Simulation summary

## NiIrTi$_{2}$Si$_{2}$ (Pmn2$_{1}$), under biaxial strain of -3% in the (100) plane
GGA-PBEsol results
density of states N(E) averaged over approximately E$_{F}$ ± 0.4 eV: 0.650 states/eV per atom
strain-induced change in total energy: 26.92 meV per atom
avg. in-plane stress (+ = tension): -10.79 GPa

## Ga4Al2N3As3 (P3m1), -3% biaxial strain in the (0001) plane, other dimensions held
DFT-LDA results
density of states N(E) averaged over approximately E$_{F}$ ± 0.4 eV: 0.115 states/eV per atom
strain-induced change in total energy: 22.36 meV per atom
avg. in-plane stress (+ = tension): -7.881 GPa